r2SCAN meta-GGA run on monoclinic HfO2, (Si_Hf–W_Hf) defect complex, N↑ − N↓ equivalent to 1 μB at q = -1 and 2 μB at q = -2, higher-lying local minimum at q = -2 (remark: may be a broken-symmetry spin state) finished: mass-weighted displacement ΔQ between the charge states (-1/-2) = 1.78 amu^½ Å, largest displacement of an atom between the charge states (-1/-2) = 0.12 Å
HISS run on alpha-Al2O3 (space group R-3c), Ge on Al's site next to a vacancy of O, net spin 1 μB at charge -2 and 0 μB at charge -3 (remark: the same atoms are lower as another defect) finished: mass-weighted displacement ΔQ between the charge states (-2/-3) = 2.59 amu^½ Å, largest displacement of an atom between the charge states (-2/-3) = 0.22 Å